Calculated properties

formula; space group; system; method; remark; result
Mg2ScTiRh2Pt2; P-42m; -; HSE06 hybrid DFT; -; mean atomic volume 15 Å3/atom
Ge3Si2C; P3m1, #156; neutral C vacancy, periodic cell with 24 atoms; DFT-LDA; -; density of states N(E) averaged over approximately EF ± 0.4 eV 0.211 states/eV per atom
Hf2NbWC4; C2/m; (010) surface, 6.3 Å film; r2SCAN meta-GGA; -; density of states N(E) averaged over approximately EF ± 0.2 eV 0.415 states/eV per atom
FrPbCO3F(11-20); P-6m2, #187; 13.5 Å thick film; r²SCAN+rVV10; -; IP 5.6 eV
atokite (Pd3Sn); -; Zn at the Sn position, 1 out of 8; r2SCAN meta-GGA; doubtful; substitution energy 0.8 eV
Ti2Al5; C2/m; (100) surface, 11.3 Å film; r²SCAN-L; doubtful: it includes the strain energy of another functional's geometry; surface energy σ 1.8 J m⁻²
AgCrTiS4; P2/m, #10; neutral Ti vacancy, periodic cell with 28 atoms; WC; -; "net spin magnetisation per cell 10 Bohr magnetons; maximum site-projected spin moment 2.888 Bohr magnetons"
FeCoNi3(001); Cmcm, #63; 13.9 Å thick film; DFT (PBEsol); -; electron work function 4.8 eV
Co2Pt(110); I4/mmm, #139; 5.6 Å thick film; HSE06 hybrid DFT; -; "density of states N(E) averaged over approximately EF ± 0.2 eV 0.361 states/eV per atom; DOS spin polarization near EF -40.30 %; maximum site-projected spin moment 2.214 Bohr magnetons"
Ba2ZnO3; C2/c, #15; P at the O position (site 3 of 4), 1 out of 12; DFT (PBEsol); -; "net spin magnetisation per cell 1.003 Bohr magnetons; maximum site-projected spin moment 0.316 Bohr magnetons"
La2AgSi2; C2/m, #12; -; r²SCAN-L; doubtful: it includes the strain energy of another functional's geometry; E_form -0.6 eV/atom
FePtNi2(100); I4/mmm, #139; 3.6 Å thick film; PET-OMat-S (machine-learned potential); -; surface energy σ 2.2 J m⁻²
RuFeTe4; P2/m, #10; I at the Te position (3-fold site), 1 out of 16; r2SCAN meta-GGA; -; substitution energy 0.9 eV
PtPd3Ni4(100); I4/mmm, #139; 9.4 Å thick film; r²SCAN+rVV10; doubtful: it includes the strain energy of another functional's geometry; surface energy σ 2.3 J m⁻²
LaOAt; P4/nmm, #129; -; r²SCAN+D3(BJ); -; mean atomic volume 28 Å3/atom
Hf2PdCu2; P4/mbm; (100) surface, 13.6 Å film; vdW-DF-C09; -; density of states N(E) averaged over approximately EF ± 0.2 eV 0.853 states/eV per atom
RuAl12; Im-3, #204; neutral Ru on the Al site, periodic cell with 26 atoms; DFT (PBEsol); -; density of states N(E) averaged over approximately EF ± 0.4 eV 0.347 states/eV per atom
Hf2TaSn2Se10; C2/m, #12; ultrathin sheet, 2 monolayers; r²SCAN+D3(BJ); doubtful: the cells may differ in a second way, such as a distortion that only some of them made, so their differences needn't come from the stated change; cleavage energy 0.3 J m⁻²
InAlSe2(010); P-1, #2; 15.1 Å thick film; DFT-LDA; -; EA 4.2 eV
Mg5Ni; P4/mmm; -; PET-OMat-S (machine-learned potential); -; K0 43 GPa
TiMo3(010); P2_1/m, #11; 4.4 Å thick film; DFT (PBEsol); -; surface energy σ 2.9 J m⁻²
RbKMgH4; I4mm; neutral K-on-Rb antisite, 63-atom cell; PBEsol+D3(BJ); -; "calculated maximum gap around the Fermi energy 3.221 eV; calculated HOMO-LUMO gap 3.221 eV"
Sr4CaB3PN5; Pm, #6; middle one of the dopant pairs; DFT (PBEsol); doubtful: the cells may differ in a second way, such as a distortion that only some of them made, so their differences needn't come from the stated change; pairwise interaction energy ΔE_int (positive = repulsive) -1.240 eV
V3Cu; Pm-3n; Mn substituting for V, 1 in 24; DFT (PBEsol); -; "lattice parameter a 4.638 Å; average distance from the dopant site to its 14 nearest neighbors 2.674 Å; relative change in mean atomic volume -0.726 %"